We ran HISS on Ta on the Al site in sapphire (aluminium oxide) (net spin 3 μB at charge -1 and 2 μB at charge -2) (remark: such values missed their lab check) and found that its lattice relaxation energy in charge state -1, starting from the relaxed structure of charge state -2 is 2.51 eV.
We ran r²SCAN on Nb on the Ga site in β-gallia [C2/m] (on the Ga site with 6 O neighbours at a mean 2.00 Å, net spin 0 μB at charge +2 and 1 μB at charge +1) (remark: such values missed their lab check) and found that its lattice relaxation energy in charge state +2, starting from the relaxed structure of charge state +1 is 0.99 eV, its Huang–Rhys factor in charge state +2, starting from the geometry of charge state +1 is 20, its ħΩ (charge +2, +2/+1 configuration coordinate) is 43 meV and its ħΩ (charge +1, +2/+1 configuration coordinate) is 42 meV.
When the B–vacancy pair (B<sub>C</sub>–Vac<sub>C</sub>) in diamond (carbon) (net spin 1 μB at charge 0 and 2 μB at charge -1) is calculated with HISS (remark: such values missed their lab check), the lattice relaxation energy in charge state 0, starting from the relaxed structure of charge state -1 is 0.19 eV, the Huang–Rhys factor in charge state 0, starting from the geometry of charge state -1 is 2.7, the ħΩ (charge 0, 0/-1 configuration coordinate) is 71 meV, the lattice relaxation energy in charge state -1, starting from the relaxed structure of charge state 0 is 0.18 eV, the Huang–Rhys factor in charge state -1, starting from the geometry of charge state 0 is 2.7 and the ħΩ (charge -1, 0/-1 configuration coordinate) is 68 meV.
We ran r²SCAN on the Mg-vacancy pair (Mg<sub>Si</sub>–Vac<sub>O</sub>) in alpha-quartz silicon dioxide [P3<sub>2</sub>21] (net spin 0 μB at charge 0 and 1 μB at charge -1, in a metastable form at charge -1) (remark: such values missed their lab check) and found that its lattice relaxation energy in charge state 0, starting from the relaxed structure of charge state -1 is 2.81 eV.
We ran DD-r2SCAN on Sb on the Zr site in baddeleyite (zirconium oxide) (net spin 0 μB at charge +1 and 1 μB at charge 0) (remark: one charge is never the lowest (negative U); such values missed their lab check) and found that its lattice relaxation energy in charge state +1, starting from the relaxed structure of charge state 0 is 1.58 eV, its Huang–Rhys factor in charge state +1, starting from the geometry of charge state 0 is 31, its ħΩ (charge +1, +1/0 configuration coordinate) is 47 meV, its lattice relaxation energy in charge state 0, starting from the relaxed structure of charge state +1 is 1.48 eV, its Huang–Rhys factor in charge state 0, starting from the geometry of charge state +1 is 34 and its ħΩ (charge 0, +1/0 configuration coordinate) is 39 meV.
We ran HISS on the Al-H pair (Al<sub>Zr</sub>–H<sub>i</sub>) in hafnium zirconate [Pc] (net spin 1 μB at charge -1 and 0 μB at charge -2, in a metastable form at charge -2) (remark: one charge is never the lowest (negative U); such values missed their lab check) and found that its lattice relaxation energy in charge state -1, starting from the relaxed structure of charge state -2 is 1.09 eV, its Huang–Rhys factor in charge state -1, starting from the geometry of charge state -2 is 36, its ħΩ (charge -1, -1/-2 configuration coordinate) is 25 meV and its ħΩ (charge -2, -1/-2 configuration coordinate) is 30 meV.
When interstitial Ru in elemental silicon (net spin 1 μB at charge +1 and 2 μB at charge 0) is calculated with DD-r2SCAN (remark: such values missed their lab check), the lattice relaxation energy in charge state +1, starting from the relaxed structure of charge state 0 is 0.02 eV, the Huang–Rhys factor in charge state +1, starting from the geometry of charge state 0 is 1.1, the ħΩ (charge +1, +1/0 configuration coordinate) is 22 meV, the lattice relaxation energy in charge state 0, starting from the relaxed structure of charge state +1 is 0.02 eV, the Huang–Rhys factor in charge state 0, starting from the geometry of charge state +1 is 1.1 and the ħΩ (charge 0, +1/0 configuration coordinate) is 22 meV.
We ran HISS on Si on the Y site in cubic yttrium(III) oxide (on the Y site with 6 O neighbours at a mean 2.28 Å, net spin 1 μB at charge 0 and 0 μB at charge -1, in a metastable form at charge -1) (remark: one charge is never the lowest (negative U); a lower electronic state was found; such values missed their lab check) and found that its lattice relaxation energy in charge state 0, starting from the relaxed structure of charge state -1 is 0.98 eV, its Huang–Rhys factor in charge state 0, starting from the geometry of charge state -1 is 27, its ħΩ (charge 0, 0/-1 configuration coordinate) is 30 meV, its lattice relaxation energy in charge state -1, starting from the relaxed structure of charge state 0 is 0.77 eV, its Huang–Rhys factor in charge state -1, starting from the geometry of charge state 0 is 20 and its ħΩ (charge -1, 0/-1 configuration coordinate) is 29 meV.
We ran HSE on interstitial W in monoclinic hafnium dioxide (net spin 0 μB at charge +6 and 1 μB at charge +5) (remark: an unsure charge correction; such values missed their lab check) and found that its lattice relaxation energy in charge state +6, starting from the relaxed structure of charge state +5 is 0.92 eV, its Huang–Rhys factor in charge state +6, starting from the geometry of charge state +5 is 23, its ħΩ (charge +6, +6/+5 configuration coordinate) is 32 meV, its lattice relaxation energy in charge state +5, starting from the relaxed structure of charge state +6 is 0.96 eV, its Huang–Rhys factor in charge state +5, starting from the geometry of charge state +6 is 24 and its ħΩ (charge +5, +6/+5 configuration coordinate) is 33 meV.
We ran r²SCAN on the Be-Zn pair (Be<sub>Ga</sub>–Zn<sub>Ga</sub>) in gallium(III) nitride (net spin 1 μB at charge +1 and 0 μB at charge 0) (remark: one charge is never the lowest (negative U); from an extrapolated curve; such values missed their lab check) and found that its lattice relaxation energy in charge state +1, starting from the relaxed structure of charge state 0 is 0.85 eV and its Huang–Rhys factor in charge state +1, starting from the geometry of charge state 0 is 16.
When Tc on the Si site in beta-trisilicon tetranitride (net spin 1 μB at charge -2 and 0 μB at charge -3, in a metastable form at charge -3) is calculated with HSE (remark: one charge is never the lowest (negative U); a lower electronic state was found; such values missed their lab check), the lattice relaxation energy in charge state -2, starting from the relaxed structure of charge state -3 is 0.95 eV, the Huang–Rhys factor in charge state -2, starting from the geometry of charge state -3 is 33, the ħΩ (charge -2, -2/-3 configuration coordinate) is 24 meV, the lattice relaxation energy in charge state -3, starting from the relaxed structure of charge state -2 is 0.92 eV, the Huang–Rhys factor in charge state -3, starting from the geometry of charge state -2 is 27 and the ħΩ (charge -3, -2/-3 configuration coordinate) is 29 meV.